Calculated properties

We ran r²SCAN on PtPdTa6 (Pm-3) (under uniaxial strain of +1.6% in the [111] direction) and found that its volume per atom is 17.4 Å³/atom.

When CdZnSn2Te4 (P3m1) (under biaxial strain of +2% in the (0001) plane) is calculated with r2SCAN+rVV10, the volume per atom is 35.7 Å³/atom.

When Pd2BaSb2 (I4/mmm) (under uniaxial strain of +2.4% in the [100] direction) is calculated with r²SCAN, the volume per atom is 25.2 Å³/atom.

When NbZr2TiN2 (Amm2) is calculated with PBEsol, the volume per atom is 14.2 Å³/atom.

When CuAl2SbSe2 (I-4m2) is calculated with PET-MAD-S 1.6 (machine-learned potential), the volume per atom is 24.1 Å³/atom.

We ran LDA on In2Ni2Co2CdMg (P-4m2) (remark: doubtful) and found that its volume per atom is 13.7 Å³/atom.

When IrIn6O12 (R-3) (+1% uniaxial strain along [0001]) is calculated with MACE-MPA-0+D3(BJ) (machine-learned potential), the volume per atom is 12.6 Å³/atom.

We ran PBEsol on Ni4PdPtRu2 (Pmm2) (under biaxial strain of +2% in the (010) plane) and found that its volume per atom is 12.5 Å³/atom.